First-principles data

Within HSE06, a Ti$_{\mathrm{Si}}$ center in c-Si (charge -1, spin 1/2, about D2d symmetry, nucleus: Si with 4 Si at 2.34 to 2.36 Å, 3.87 Å from the atom with the most spin, mean of 4 alike) (remark: sensitive to the k-mesh) is found to have a spin-up minus spin-down electron count in the atom's Voronoi cell of -0.001 electrons. A Cu$_{\mathrm{Si}}$ center in 4H-SiC (4H polytype, charge -1, spin 1, on the hexagonal site of Si, about C3v symmetry, nucleus: Si with 4 C at 1.82 to 1.90 Å, 3.04 Å from the atom with the most spin, mean of 3 alike) was studied in HSE06 (remark: not fully relaxed), where its spin-up minus spin-down electron count in the atom's Voronoi cell equals 0.007 electrons, its s-projected spin magnetization within the atom's PAW sphere equals 0.001 electrons, its p-projected spin magnetization within the atom's PAW sphere equals 0.004 electrons and its d contribution to the site's PAW-sphere spin magnetisation equals 0.001 electrons. The C$_{\mathrm{O}}$–N$_{\mathrm{O}}$ pair in monoclinic HfO$_2$ [P2$_1$/c] (charge 0, spin 1/2, on the O site with 4 Hf at a mean 2.20 Å and the O site with 3 Hf at a mean 2.08 Å, about C1 symmetry, nucleus: Hf with 5 O at 2.02 to 2.40 Å, 1 N at 2.09 Å and 1 C at 2.17 Å, 2.17 Å from the atom with the most spin) was studied in r2SCAN on HSE06 geometries (remark: this charge is never the stable one), where its spin-up minus spin-down electron count in the atom's Voronoi cell equals 0.005 electrons. Within DD-PBE0 on HSE06 geometries, a Cu$_{\mathrm{Ti}}$ center in antiferrodistortive SrTiO$_3$ (charge -1, spin 1, about C1 symmetry, nucleus: Ti with 6 O at 1.91 to 2.01 Å, 3.9 Å from the atom with the most spin, mean of 3 alike) (remark: some of the distortion may be the host's own) is found to have a spin-up minus spin-down electron count in the atom's Voronoi cell of 0.014 electrons. Within r2SCAN on HSE06 geometries, the C$_{\mathrm{O}}$–Ga$_{\mathrm{Si}}$ pair in alpha-quartz SiO$_2$ (charge 0, spin 1/2, about C1 symmetry, nucleus: C with 1 O at 1.38 Å, 1 Si at 1.83 Å and 1 Ga at 1.89 Å, part of the defect and with the most spin) is found to have a spin-up minus spin-down electron count in the atom's Voronoi cell of 0.762 electrons. Within r2SCAN on HSE06 geometries, the Al$_{\mathrm{Si}}$–C$_{\mathrm{N}}$ pair in beta-Si$_3$N$_4$ (charge +1, spin 1/2, on the N site with 3 Si at a mean 1.73 Å, about C1 symmetry, nucleus: Si with 3 N at 1.71 to 1.73 Å and 1 C at 1.93 Å, 1.93 Å from the atom with the most spin, the higher in isotropic coupling's size of 2 such) is found to have a spin-up minus spin-down electron count in the atom's Voronoi cell of -0.001 electrons. The C$_{\mathrm{O}}$–v$_{\mathrm{O}}$ pair in baddeleyite (ZrO$_2$) (charge +1, spin 1/2, on the O site with 4 Zr at a mean 2.21 Å and the O site with 3 Zr at a mean 2.09 Å, about C1 symmetry, nucleus: Zr with 6 O at 2.06 to 2.32 Å and 1 C at 2.39 Å, 2.39 Å from the atom with the most spin) was studied in HSE06 (remark: this charge is never the stable one), where its spin-up minus spin-down electron count in the atom's Voronoi cell equals 0.029 electrons, its s-projected spin magnetization within the atom's PAW sphere equals 0.003 electrons, its p-projected spin magnetization within the atom's PAW sphere equals 0.003 electrons, its d contribution to the site's PAW-sphere spin magnetisation equals 0.014 electrons and its f component of the site's PAW-sphere spin magnetisation equals 0.001 electrons.